First-principles data

Formula, Symmetry, Functional, Result
Mg4NiBi, C2/c, r2SCAN, distance between the nearest magnesium and nickel atoms 2.55 angstrom; distance between the nearest magnesium and bismuth atoms 3.03 angstrom
quadruple perovskite CaCu3Fe4O12, Im-3, r2SCAN+U, distance between the nearest copper and oxygen atoms 1.86 angstrom; distance between the nearest iron and oxygen atoms 1.98 angstrom; distance between the nearest calcium and oxygen atoms 2.61 angstrom
SnNbF6, C2/m, r2SCAN, distance between the nearest niobium and fluorine atoms 1.98 angstrom; distance between the nearest tin and fluorine atoms 2.39 angstrom
RbAgPuSeS2, P21/m, r2SCAN+rVV10, distance between the nearest silver and sulfur atoms 2.53 angstrom; distance between the nearest silver and selenium atoms 2.69 angstrom; distance between the nearest plutonium and sulfur atoms 2.71 angstrom; distance between the nearest rubidium and sulfur atoms 3.35 angstrom